First-principles data

1. CoEr6Te2(011) (Amm2, no. 38), Er termination above Te: r2SCAN+rVV10 mean E_surf 0.86 J m-2, directionally averaged mean tensile surface stress f -0.1 N/m
2. AsBBa3O3 (P6_3/mmc, no. 194), Fe at the Ba position (FeBa), site 2b at 0 0 0.25: r2SCAN with HSE06 band edges ZPL for capture of a valence-band hole (initial charge state -1) 1.69 eV, Franck–Condon shift for hole capture at charge -1 0.87 eV, average phonon energy for hole capture in charge state -1 37 meV, lower bound on the HR factor for hole capture at charge -1 23.5, classical hole capture barrier (q = -1) 0.19 eV, emission peak energy for radiative hole capture in charge state -1 0.82 eV
3. triclinic BO3Sm, vacant O site (VO), site 2i at 0.03 0.03 0.77: r2SCAN with HSE06 band edges (remark: further charges may be stable) ZPL for capture of a valence-band hole (initial charge state 0) 3.57 eV, Franck–Condon shift for hole capture at charge 0 1.26 eV, average phonon energy for hole capture in charge state 0 87 meV, lower bound on the HR factor for hole capture at charge 0 14.5, classical hole capture barrier (q = 0) 1.07 eV, emission peak energy for radiative hole capture in charge state 0 2.32 eV
4. CCsNS(010) (Pnma, no. 62), CCsNS termination above CCsNS, from the bulk band edges: HSE06 electron affinity 0.52 eV